[optB88-vdW//rev-vdW-DF2] CH2NH(ads) on CoSi2(110) with Co/Si termination (remark: the same calculation in rev-vdW-DF2 missed its lab check on binding energies): Gibbs adsorption energy within the harmonic approximation at 200 °C and 10 Pa = -0.69 eV, Gibbs adsorption energy within the harmonic approximation at 300 °C and 10 Pa = -0.43 eV, Gibbs adsorption energy within the harmonic approximation at 400 °C and 10 Pa = -0.17 eV
[rev-vdW-DF2] Co(acac)3 adsorbed on Al/Co-terminated CoAl(110), acac: acetylacetonate (remark: this method missed its lab check on binding energies): Gibbs adsorption energy within the harmonic approximation at 200 °C and 10 Pa = -0.51 eV, Gibbs adsorption energy within the harmonic approximation at 300 °C and 10 Pa = -0.12 eV, Gibbs adsorption energy within the harmonic approximation at 400 °C and 10 Pa = 0.26 eV